Relaxed structures from a DFT study of interstitial C near the interface of SiO2 on the polar faces of 4H-SiC (model 3)

They can include metastable forms and reference structures, such as a clean host or a free molecule. Learned potentials proposed many of the starting structures, and made any amorphous part.

A periodic cell (C92H8O62Si119, charge +1, net moment 1 μB), relaxed in HSE06:
281
Lattice="11.0972 0 0 -0.4268 11.089 0 -0.2774 0.1456 26.3739" pbc="T T T"
C 4.109 4.496 0.617
C 3.267 7.486 0.602
C 8.022 0.79 0.676
C 5.02 1.528 0.71
C 10.122 3.015 0.736
C 7.123 3.764 0.68
C 5.501 9.648 0.685
C 0.03 0.056 0.754
C 1.95 2.185 0.756
C 1.147 5.223 0.755
C 9.29 5.969 0.797
C 6.304 6.712 0.766
C 0.327 8.174 0.8
C 8.506 8.985 0.823
C 2.403 10.413 0.836
Si 9.766 1.268 1.285
Si 6.726 2.03 1.322
Si 3.705 2.752 1.252
Si 0.72 3.499 1.349
Si 8.842 4.245 1.328
Si 5.839 4.984 1.313
Si 2.856 5.742 1.282
Si 5.005 7.941 1.313
Si 4.177 10.887 1.293
Si -0.111 6.458 1.379
Si 8.023 7.206 1.355
Si 2.021 8.662 1.386
Si 10.225 9.447 1.418
Si 7.169 10.183 1.379
Si 1.62 0.547 1.631
C 9.726 1.277 3.203
C 6.725 2.023 3.204
C 3.719 2.762 3.172
C 0.745 3.5 3.236
C 8.851 4.238 3.218
C 5.856 4.981 3.198
C 2.882 5.732 3.186
C 8.014 7.218 3.235
C 5.007 7.943 3.204
C 7.163 10.164 3.245
C 4.166 10.889 3.202
C -0.1 6.461 3.258
C 2.038 8.668 3.267
C 10.175 9.428 3.289
C 1.612 0.544 3.418
Si 8.438 2.511 3.84
Si 5.435 3.257 3.824
Si 2.457 4.003 3.835
Si 7.574 5.476 3.84
Si 4.582 6.217 3.837
Si 6.299 0.299 3.852
Si 3.343 1.05 3.891
Si 0.309 1.795 3.911
Si 10.563 4.737 3.864
Si 1.609 6.946 3.877
Si 9.725 7.697 3.884
Si 6.721 8.433 3.853
Si 3.742 9.171 3.867
Si 8.878 10.654 3.877
Si 0.767 9.887 3.951
C 6.304 0.295 5.742
C 8.441 2.513 5.735
C 5.446 3.258 5.721
C 2.467 4.002 5.735
C 7.581 5.476 5.734
C 4.591 6.218 5.731
C 6.725 8.429 5.743
C 3.334 1.047 5.774
C 0.325 1.789 5.787
C 10.576 4.74 5.755
C 1.616 6.952 5.766
C 9.724 7.696 5.771
C 3.744 9.175 5.758
C 0.766 9.902 5.821
C 8.873 10.649 5.765
Si 6.728 2.024 6.349
Si 5.87 4.985 6.349
Si 1.617 0.554 6.405
Si 9.718 1.286 6.382
Si 3.747 2.776 6.37
Si 0.763 3.516 6.385
Si 8.868 4.244 6.355
Si 2.893 5.722 6.377
Si -0.09 6.466 6.388
Si 8.012 7.201 6.366
Si 5.019 7.937 6.372
Si 2.047 8.671 6.411
Si 10.149 9.416 6.412
Si 7.161 10.15 6.37
Si 4.177 10.895 6.385
C 6.729 2.02 8.231
C 8.881 4.249 8.235
C 5.871 4.987 8.235
C 8.023 7.203 8.248
C 1.617 0.556 8.298
C 9.726 1.282 8.256
C 3.743 2.774 8.251
C 0.773 3.515 8.273
C 2.893 5.726 8.267
C -0.079 6.476 8.276
C 5.019 7.935 8.26
C 2.047 8.676 8.299
C 10.156 9.42 8.3
C 7.166 10.141 8.255
C 4.173 10.893 8.266
Si 7.166 3.755 8.83
Si 11.001 0.06 8.924
Si 8.018 0.784 8.855
Si 5.013 1.538 8.87
Si 2.052 2.285 8.917
Si 10.158 3.005 8.867
Si 4.162 4.49 8.887
Si 1.192 5.241 8.909
Si 9.311 5.981 8.873
Si 6.318 6.714 8.863
Si 3.318 7.44 8.922
Si 0.343 8.197 8.94
Si 8.454 8.916 8.912
Si 5.455 9.659 8.882
Si 2.469 10.403 8.916
C 8.016 0.773 10.725
C 10.164 2.996 10.745
C 7.175 3.759 10.694
C 6.33 6.718 10.741
C -0.099 0.068 10.833
C 5.006 1.538 10.755
C 2.059 2.292 10.826
C 4.157 4.491 10.783
C 1.191 5.245 10.809
C 9.335 5.986 10.756
C 3.313 7.435 10.834
C 8.47 8.906 10.823
C 5.456 9.652 10.767
C 2.47 10.408 10.813
C 0.356 8.212 10.859
Si 6.736 2.025 11.27
Si 8.896 4.25 11.296
Si 5.886 4.989 11.298
Si 1.621 0.563 11.431
Si 9.682 1.298 11.408
Si 0.754 3.52 11.402
Si 8.04 7.159 11.419
Si 5.038 7.921 11.385
Si 7.17 10.141 11.369
Si 4.186 10.895 11.389
Si 3.774 2.781 11.467
Si 2.885 5.706 11.474
Si -0.07 6.482 11.453
Si 2.067 8.7 11.492
Si 10.167 9.438 11.493
C 6.734 2.006 13.082
C 8.928 4.263 13.119
C 5.87 4.996 13.116
C 7.165 10.116 13.245
C 1.625 0.598 13.317
C 9.63 1.312 13.332
C 0.727 3.529 13.285
C 8.049 7.109 13.342
C 5.05 7.888 13.264
C 4.214 10.892 13.28
C 2.88 5.687 13.442
C -0.042 6.498 13.373
C 2.107 8.732 13.439
C 10.18 9.462 13.445
C 3.811 2.787 13.458
Si 6.352 0.341 13.752
Si 0.256 1.805 13.823
Si 8.303 2.664 13.836
Si 6.77 8.355 13.815
Si 3.377 1.027 13.922
Si 5.666 3.309 13.875
Si 10.533 4.774 13.872
Si 7.556 5.273 13.857
Si 4.649 6.148 13.858
Si 8.817 10.664 13.945
Si 2.404 3.924 14.036
Si 1.663 7.007 14.039
Si 9.733 7.691 13.992
Si 3.887 9.172 13.967
Si 0.82 10.001 14.051
C 7.184 3.74 15.085
O 6.509 0.554 15.377
O 0.096 1.876 15.437
O 6.768 8.254 15.444
O 10.236 4.859 15.508
O 4.867 5.953 15.479
H 9.713 7.673 15.474
O 3.423 0.822 15.551
O 4.297 9.16 15.603
O 8.545 10.666 15.591
O 2.053 3.651 15.674
O 1.755 7.207 15.687
O 0.99 10.253 15.703
H 7.186 3.754 16.169
Si 7.206 11.091 16.381
Si 1.011 2.661 16.499
Si 5.63 8.748 16.468
Si 2.366 0.17 16.586
Si 10.53 4.896 17.089
Si 4.726 6.084 17.066
Si 1.853 6.787 17.243
O 1.698 1.464 17.327
O 6.432 9.946 17.253
O 8.051 1.237 17.364
O -0.016 3.427 17.495
O 0.614 5.855 17.535
O 3.201 5.963 17.519
O 5.295 7.547 17.5
O 5.48 4.865 17.814
O 2.627 10.515 17.838
O 9.327 5.484 18.014
O 1.776 7.869 18.45
O 5.44 0.515 18.701
Si 7.802 1.823 18.799
O 7.071 3.222 18.994
Si 5.708 4.124 19.214
Si 9.593 6.257 19.439
O 10.461 7.638 19.448
Si 2.491 10.525 19.443
C 6.286 0.731 19.472
O 4.519 3.119 19.666
Si 0.854 8.218 19.745
O 9.035 1.568 19.769
O 1.077 9.835 19.872
O 8.128 6.666 19.974
O 3.748 9.618 19.978
O 3.007 0.939 20.088
O 5.966 5.202 20.371
O 10.363 5.158 20.366
O 5.821 7.854 20.504
Si 3.771 2.188 20.778
Si 6.75 6.556 20.791
Si 4.694 8.874 21.053
O 1.3 7.646 21.204
Si 9.049 1.667 21.391
Si 6.17 0.559 21.478
O 4.937 1.523 21.727
O 2.874 3.08 21.746
O 9.365 3.167 21.802
Si 10.312 4.481 21.828
O 5.544 10.099 21.769
O 7.551 1.227 21.881
O 10.077 0.618 22.008
O 2.689 5.699 22.114
O 3.763 8.083 22.072
Si 2.39 7.274 22.342
O 7.097 6.413 22.361
O 0.636 4.094 22.458
Si 2.232 4.253 22.659
O 9.598 5.534 22.788
O 8.749 9.615 23.279
Si 8.218 5.994 23.442
Si 9.488 11.04 23.475
O 1.977 7.611 23.899
O -0.14 11.06 24.126
O 2.676 4.174 24.219
O 8.646 7.264 24.317
O 8.976 0.829 24.434
Si 8.053 8.73 24.447
O 7.711 4.902 24.479
O 6.448 8.629 24.527
O 5.242 4.114 24.618
O 7.106 2.422 24.66
O 3.959 9.095 24.692
O 5.934 11.102 24.657
O 4.033 6.391 24.756
Si 3.887 4.813 25.128
Si 3.152 7.728 25.078
Si 7.562 0.991 25.209
Si 6.722 3.868 25.209
Si 5.374 9.669 25.213
Si 0.819 0.403 25.585
O 1.363 1.971 25.727
O 8.534 9.426 25.809
O 1.738 10.557 25.8
H 4.745 1.657 25.986
H 9.883 3.185 26.013
H 0.816 5.363 26.032
H 6.043 6.857 26.046
H 9.049 6.133 26.083
H 0.051 8.332 26.078

A periodic cell (C92H8O62Si119, charge +1, net moment 1 μB), relaxed in HSE06:
281
Lattice="11.0972 0 0 -0.4268 11.089 0 -0.2774 0.1456 26.3739" pbc="T T T"
C 4.132 4.512 0.607
C 3.254 7.504 0.605
C 8.011 0.789 0.688
C 5.019 1.533 0.711
C 1.945 2.193 0.748
C 10.118 3.019 0.749
C 7.135 3.762 0.733
C 5.495 9.643 0.691
C 0.016 0.063 0.752
C 1.144 5.229 0.754
C 9.287 5.979 0.824
C 6.302 6.714 0.778
C 0.319 8.181 0.804
C 8.495 8.972 0.827
C 2.39 10.422 0.828
Si 3.704 2.762 1.237
Si 9.754 1.272 1.289
Si 6.723 2.027 1.34
Si 0.716 3.504 1.35
Si 5.847 4.987 1.332
Si 2.857 5.749 1.271
Si 4.998 7.944 1.32
Si 4.168 10.891 1.287
Si 8.848 4.25 1.357
Si -0.113 6.465 1.389
Si 8.016 7.208 1.381
Si 2.01 8.674 1.391
Si 10.213 9.452 1.416
Si 7.163 10.181 1.38
Si 1.61 0.555 1.623
C 9.716 1.281 3.207
C 6.715 2.024 3.218
C 3.712 2.771 3.163
C 0.737 3.506 3.237
C 8.848 4.243 3.239
C 5.85 4.987 3.212
C 2.876 5.738 3.179
C 4.997 7.946 3.209
C 7.154 10.165 3.247
C 4.155 10.893 3.198
C -0.105 6.467 3.265
C 8.004 7.22 3.253
C 2.027 8.676 3.269
C 10.163 9.433 3.288
C 1.602 0.551 3.412
Si 8.429 2.514 3.849
Si 5.425 3.261 3.828
Si 2.449 4.008 3.831
Si 4.573 6.221 3.841
Si 6.288 0.3 3.854
Si 3.333 1.056 3.884
Si 0.299 1.8 3.91
Si 10.558 4.743 3.873
Si 7.567 5.479 3.855
Si 1.602 6.951 3.876
Si 9.716 7.703 3.889
Si 6.711 8.437 3.86
Si 3.731 9.176 3.866
Si 0.754 9.894 3.949
Si 8.867 10.658 3.879
C 6.291 0.298 5.743
C 8.428 2.517 5.741
C 5.432 3.262 5.723
C 2.454 4.007 5.732
C 7.569 5.48 5.743
C 4.577 6.223 5.732
C 6.711 8.434 5.747
C 3.32 1.052 5.769
C 0.311 1.794 5.786
C 10.565 4.746 5.761
C 1.604 6.958 5.765
C 9.711 7.702 5.774
C 3.73 9.18 5.757
C 0.751 9.908 5.818
C 8.859 10.653 5.766
Si 6.714 2.027 6.35
Si 1.602 0.56 6.401
Si 9.704 1.29 6.383
Si 3.732 2.78 6.367
Si 0.75 3.52 6.384
Si 8.856 4.248 6.36
Si 5.856 4.989 6.351
Si 2.879 5.727 6.375
Si -0.103 6.472 6.388
Si 7.999 7.206 6.369
Si 5.004 7.942 6.371
Si 2.032 8.676 6.407
Si 10.134 9.422 6.412
Si 7.146 10.154 6.37
Si 4.162 10.901 6.381
C 6.713 2.025 8.231
C 3.726 2.779 8.247
C 8.864 4.254 8.239
C 5.854 4.991 8.235
C 8.006 7.209 8.249
C 1.598 0.561 8.293
C 9.708 1.287 8.256
C 0.754 3.52 8.271
C 2.875 5.731 8.263
C -0.097 6.482 8.275
C 5.002 7.94 8.257
C 2.028 8.682 8.294
C 10.137 9.426 8.299
C 7.149 10.147 8.255
C 4.154 10.899 8.261
Si 7.148 3.76 8.831
Si 10.981 0.065 8.921
Si 8 0.789 8.855
Si 4.996 1.543 8.864
Si 2.033 2.29 8.91
Si 10.139 3.01 8.868
Si 4.144 4.496 8.881
Si 1.173 5.246 8.905
Si 9.292 5.986 8.874
Si 6.3 6.718 8.861
Si 3.299 7.445 8.914
Si 0.322 8.202 8.937
Si 8.434 8.921 8.912
Si 5.436 9.664 8.876
Si 2.45 10.409 8.908
C 7.994 0.777 10.726
C 4.986 1.542 10.747
C 10.141 3 10.747
C 7.153 3.763 10.695
C 6.309 6.723 10.738
C 10.973 0.074 10.829
C 2.038 2.299 10.816
C 4.136 4.499 10.774
C 1.167 5.252 10.803
C 9.311 5.991 10.758
C 3.29 7.442 10.822
C 8.445 8.911 10.821
C 5.434 9.657 10.76
C 2.448 10.415 10.802
C 0.329 8.218 10.854
Si 6.714 2.029 11.269
Si 8.873 4.255 11.298
Si 5.865 4.995 11.295
Si 1.597 0.57 11.415
Si 9.657 1.301 11.412
Si 0.731 3.527 11.395
Si -0.094 6.488 11.45
Si 8.015 7.165 11.42
Si 5.014 7.927 11.375
Si 7.146 10.146 11.37
Si 4.165 10.899 11.377
Si 3.754 2.788 11.451
Si 2.862 5.713 11.46
Si 2.043 8.706 11.474
Si 10.138 9.444 11.489
C 6.709 2.008 13.08
C 8.903 4.268 13.122
C 5.845 5.003 13.114
C 7.133 10.119 13.245
C 1.597 0.605 13.299
C 9.602 1.313 13.341
C 0.705 3.536 13.277
C 8.02 7.115 13.344
C 5.019 7.894 13.252
C 4.188 10.895 13.265
C 3.79 2.796 13.43
C 2.853 5.695 13.42
C -0.069 6.503 13.373
C 2.075 8.738 13.411
C 10.143 9.469 13.441
Si 6.324 0.345 13.758
Si 0.23 1.815 13.813
Si 8.275 2.668 13.841
Si 4.618 6.155 13.844
Si 6.736 8.36 13.814
Si 3.354 1.038 13.878
Si 5.643 3.314 13.87
Si 10.509 4.777 13.872
Si 7.529 5.277 13.861
Si 3.85 9.174 13.947
Si 2.389 3.933 14.008
Si 1.639 7.017 14.02
Si 9.704 7.697 13.99
Si 0.785 10.002 14.009
Si 8.774 10.667 13.966
C 7.156 3.742 15.086
O 6.465 0.558 15.378
O 0.091 1.904 15.429
O 6.707 8.246 15.441
O 3.403 0.85 15.512
O 10.221 4.845 15.515
O 4.795 5.964 15.466
H 9.687 7.678 15.474
O 4.223 9.145 15.59
O 8.471 10.655 15.605
O 2.071 3.659 15.651
O 1.758 7.241 15.665
O 0.957 10.254 15.664
H 7.163 3.734 16.171
Si 7.129 11.078 16.421
Si 2.324 0.195 16.496
Si 1.021 2.691 16.474
Si 5.559 8.736 16.458
Si 10.538 4.899 17.09
Si 4.675 6.07 17.056
Si 1.828 6.842 17.226
O 1.664 1.459 17.297
O 6.303 9.938 17.254
O 7.964 1.139 17.463
O 0.07 3.472 17.508
O 0.553 5.957 17.502
O 3.149 5.987 17.537
O 5.24 7.533 17.497
O 5.443 4.848 17.759
O 2.543 10.586 17.813
O 9.364 5.385 18.094
O 1.751 7.957 18.422
Si 7.597 1.611 18.933
O 6.96 3.093 18.924
Si 5.668 4.03 19.12
Si 2.009 10.865 19.293
O 4.406 3.089 19.502
Si 9.722 6.092 19.524
O 10.476 7.544 19.521
O 6.552 0.576 19.654
Si 0.802 8.28 19.706
O 0.758 9.942 19.703
O 8.952 1.64 19.811
C 4.208 9.274 19.753
O 2.629 1.187 20.012
O 3.303 9.997 20.105
O 8.284 6.342 20.171
O 5.917 5.099 20.309
O 10.603 5.062 20.428
Si 3.731 2.213 20.68
Si 6.917 6.17 20.962
O 6.271 7.65 20.992
O 1.446 7.899 21.152
Si 6.235 0.571 21.25
Si 5.132 8.679 21.324
Si 8.967 1.712 21.42
O 4.824 1.311 21.466
O 3.07 3.185 21.75
O 5.68 10.119 21.782
O 7.458 1.357 21.949
O 9.396 3.184 21.883
Si 10.458 4.396 21.898
O 9.98 0.619 22.017
O 2.569 5.764 22.108
O 3.896 8.033 22.085
Si 2.426 7.355 22.329
O 0.754 3.914 22.526
O 7.214 5.724 22.469
Si 2.322 4.266 22.672
O 9.853 5.516 22.882
O 8.733 9.593 23.3
Si 8.413 5.767 23.537
Si 9.434 11.044 23.481
O 1.981 7.716 23.863
O -0.184 11.074 24.123
O 2.843 4.188 24.203
O 8.555 7.194 24.237
Si 8.018 8.675 24.426
O 8.937 0.836 24.456
O 6.405 8.605 24.495
O 5.444 4.401 24.634
O 6.963 2.394 24.71
O 8.088 4.695 24.673
O 4.008 6.47 24.746
O 3.932 9.151 24.696
O 5.926 11.079 24.677
Si 3.993 4.893 25.13
Si 3.123 7.79 25.082
Si 7.523 0.989 25.222
Si 5.366 9.664 25.221
Si 6.827 3.877 25.271
Si 0.794 0.414 25.576
O 1.348 1.98 25.721
O 8.512 9.338 25.801
O 1.711 10.561 25.795
H 4.761 1.662 25.987
H 9.867 3.201 26.027
H 0.806 5.368 26.031
H 9.042 6.141 26.113
H 6.047 6.859 26.058
H 0.043 8.337 26.082

A periodic cell (C92H8O62Si119), relaxed in HSE06:
281
Lattice="11.0972 0 0 -0.4268 11.089 0 -0.2774 0.1456 26.3739" pbc="T T T"
C 4.104 4.494 0.617
C 3.265 7.484 0.6
C 8.021 0.792 0.679
C 5.017 1.527 0.71
C 10.119 3.015 0.736
C 7.118 3.765 0.683
C 5.497 9.647 0.687
C 0.027 0.056 0.754
C 1.946 2.184 0.756
C 1.144 5.223 0.755
C 9.286 5.969 0.797
C 6.3 6.711 0.767
C 0.324 8.174 0.799
C 8.503 8.983 0.82
C 2.4 10.413 0.834
Si 3.702 2.751 1.249
Si 9.762 1.267 1.282
Si 6.725 2.029 1.319
Si 0.717 3.499 1.346
Si 8.836 4.244 1.325
Si 5.834 4.983 1.31
Si 2.854 5.741 1.278
Si 5.002 7.942 1.31
Si 4.176 10.885 1.289
Si -0.115 6.457 1.375
Si 8.019 7.206 1.352
Si 2.02 8.66 1.38
Si 10.221 9.448 1.414
Si 7.166 10.184 1.373
Si 1.616 0.545 1.627
C 9.724 1.277 3.203
C 6.722 2.022 3.204
C 3.716 2.761 3.172
C 0.742 3.499 3.236
C 8.848 4.238 3.217
C 5.852 4.981 3.198
C 2.879 5.732 3.185
C 8.011 7.217 3.234
C 5.004 7.942 3.203
C 7.161 10.164 3.243
C 4.162 10.888 3.201
C -0.103 6.46 3.256
C 2.035 8.668 3.264
C 10.173 9.427 3.288
C 1.61 0.544 3.416
Si 6.296 0.298 3.849
Si 8.435 2.51 3.838
Si 5.432 3.257 3.822
Si 2.454 4.002 3.833
Si 7.571 5.476 3.838
Si 4.579 6.216 3.835
Si 3.34 1.049 3.889
Si 0.307 1.794 3.909
Si 10.56 4.737 3.862
Si 1.606 6.945 3.874
Si 9.722 7.697 3.881
Si 6.719 8.433 3.85
Si 3.739 9.17 3.864
Si 0.765 9.886 3.948
Si 8.876 10.653 3.874
C 6.302 0.295 5.74
C 8.438 2.512 5.734
C 5.443 3.257 5.719
C 2.464 4.002 5.733
C 7.578 5.476 5.732
C 4.588 6.217 5.729
C 6.722 8.428 5.741
C 3.331 1.046 5.772
C 0.322 1.788 5.786
C 10.573 4.74 5.753
C 1.613 6.952 5.764
C 9.721 7.696 5.769
C 3.741 9.174 5.756
C 0.763 9.901 5.819
C 8.87 10.648 5.764
Si 6.725 2.023 6.348
Si 5.867 4.984 6.348
Si 1.614 0.554 6.404
Si 9.715 1.285 6.381
Si 3.744 2.775 6.369
Si 0.76 3.515 6.384
Si 8.865 4.244 6.354
Si 2.89 5.722 6.375
Si -0.093 6.466 6.386
Si 8.01 7.2 6.365
Si 5.016 7.937 6.37
Si 2.044 8.67 6.41
Si 10.146 9.415 6.41
Si 7.158 10.149 6.368
Si 4.174 10.895 6.383
C 6.727 2.02 8.228
C 3.74 2.774 8.248
C 8.878 4.249 8.233
C 5.868 4.986 8.232
C 8.021 7.203 8.245
C 1.613 0.555 8.295
C 9.724 1.281 8.253
C 0.77 3.515 8.27
C 2.89 5.725 8.264
C -0.081 6.476 8.274
C 5.016 7.934 8.257
C 2.044 8.676 8.296
C 10.153 9.42 8.298
C 7.164 10.14 8.253
C 4.17 10.893 8.262
Si 7.163 3.754 8.83
Si 10.998 0.059 8.925
Si 8.016 0.783 8.855
Si 5.011 1.537 8.869
Si 2.049 2.284 8.917
Si 10.155 3.005 8.868
Si 4.16 4.49 8.887
Si 1.189 5.241 8.91
Si 9.309 5.98 8.873
Si 6.315 6.713 8.862
Si 3.315 7.439 8.921
Si 0.34 8.196 8.941
Si 8.452 8.915 8.912
Si 5.452 9.658 8.88
Si 2.466 10.403 8.916
C 8.014 0.771 10.723
C 10.161 2.995 10.743
C 7.172 3.758 10.691
C 6.328 6.717 10.737
C -0.102 0.068 10.831
C 5.004 1.537 10.751
C 2.056 2.292 10.823
C 4.154 4.491 10.779
C 1.189 5.245 10.807
C 9.332 5.985 10.754
C 3.31 7.435 10.829
C 8.468 8.905 10.82
C 5.453 9.651 10.763
C 2.467 10.409 10.809
C 0.353 8.211 10.858
Si 6.733 2.024 11.271
Si 8.893 4.25 11.298
Si 5.884 4.988 11.297
Si 1.618 0.563 11.432
Si 9.679 1.297 11.412
Si 0.75 3.52 11.404
Si 8.037 7.158 11.42
Si 5.035 7.92 11.384
Si 7.167 10.139 11.371
Si 4.184 10.894 11.388
Si 3.772 2.78 11.468
Si 2.883 5.706 11.475
Si -0.073 6.482 11.456
Si 2.065 8.701 11.492
Si 10.164 9.438 11.498
C 6.731 2.004 13.078
C 8.925 4.262 13.118
C 5.868 4.995 13.112
C 7.161 10.112 13.241
C 1.621 0.598 13.312
C 9.627 1.311 13.331
C 0.723 3.53 13.283
C 8.048 7.108 13.338
C 5.046 7.886 13.257
C 4.212 10.892 13.272
C 3.809 2.786 13.45
C 2.878 5.686 13.437
C -0.044 6.497 13.373
C 2.106 8.734 13.431
C 10.177 9.463 13.445
Si 6.35 0.338 13.757
Si 0.253 1.806 13.826
Si 8.298 2.663 13.839
Si 6.766 8.352 13.817
Si 3.375 1.026 13.92
Si 5.665 3.308 13.875
Si 10.528 4.772 13.88
Si 7.552 5.27 13.859
Si 4.649 6.146 13.861
Si 2.402 3.922 14.035
Si 1.664 7.01 14.038
Si 9.73 7.692 13.992
Si 3.888 9.172 13.967
Si 8.808 10.664 13.955
Si 0.82 10.003 14.054
C 7.18 3.739 15.083
O 6.503 0.553 15.37
O 0.096 1.885 15.436
O 6.758 8.229 15.438
O 3.424 0.82 15.541
O 10.221 4.854 15.511
O 4.869 5.945 15.474
H 9.707 7.672 15.474
O 4.302 9.16 15.593
O 8.526 10.666 15.586
O 2.057 3.647 15.665
O 1.767 7.222 15.676
O 0.998 10.256 15.698
H 7.184 3.737 16.167
Si 7.197 11.119 16.405
Si 1.017 2.66 16.503
Si 5.634 8.751 16.473
Si 2.383 0.165 16.594
Si 10.527 4.9 17.096
Si 4.73 6.072 17.069
Si 1.862 6.793 17.236
O 6.446 9.935 17.239
O 8.064 1.266 17.343
O 1.706 1.462 17.319
O 0.004 3.439 17.495
O 0.612 5.872 17.5
O 3.197 5.947 17.493
O 5.285 7.543 17.491
O 5.477 4.859 17.81
O 2.636 10.498 17.828
O 9.342 5.501 18.029
O 1.8 7.867 18.441
O 5.374 0.549 18.693
Si 7.716 1.751 18.826
O 7.105 3.247 18.96
Si 5.746 4.108 19.211
O 10.498 7.647 19.446
Si 2.556 10.552 19.444
C 6.284 0.729 19.484
Si 9.615 6.275 19.455
O 9.038 1.594 19.744
O 4.533 3.154 19.706
Si 0.889 8.246 19.739
O 1.12 9.854 19.853
O 8.159 6.707 19.988
O 3.747 9.588 20.012
O 3 0.957 20.1
O 5.998 5.226 20.343
O 10.37 5.172 20.39
O 5.847 7.877 20.517
Si 3.811 2.178 20.799
Si 6.766 6.574 20.781
Si 4.716 8.886 21.094
O 1.325 7.666 21.201
Si 6.154 0.531 21.37
Si 9.01 1.661 21.355
O 4.934 1.509 21.773
O 2.878 3.068 21.756
O 9.336 3.163 21.805
Si 10.298 4.455 21.834
O 7.544 1.189 21.882
O 5.507 10.094 21.861
O 10.076 0.645 22.001
O 2.664 5.684 22.119
O 3.797 8.034 22.091
Si 2.405 7.265 22.333
O 7.109 6.415 22.357
O 0.624 4.064 22.467
Si 2.221 4.23 22.651
O 9.603 5.506 22.82
O 8.755 9.626 23.278
Si 8.222 5.998 23.439
Si 9.485 11.062 23.453
O 1.984 7.603 23.898
O -0.143 11.064 24.12
O 2.661 4.175 24.225
O 8.659 7.273 24.309
Si 8.064 8.738 24.439
O 8.992 0.822 24.459
O 7.683 4.941 24.503
O 6.459 8.634 24.545
O 5.229 4.089 24.629
O 7.135 2.437 24.669
O 3.962 9.092 24.7
O 5.933 11.112 24.687
O 4.043 6.383 24.765
Si 3.878 4.804 25.12
Si 3.157 7.722 25.067
Si 7.57 0.997 25.204
Si 6.718 3.874 25.207
Si 5.377 9.674 25.208
Si 0.812 0.404 25.575
O 1.357 1.971 25.73
O 8.549 9.418 25.812
O 1.731 10.558 25.801
H 4.745 1.657 25.986
H 9.879 3.183 26.013
H 0.815 5.361 26.031
H 6.04 6.857 26.047
H 9.042 6.135 26.082
H 0.048 8.331 26.077
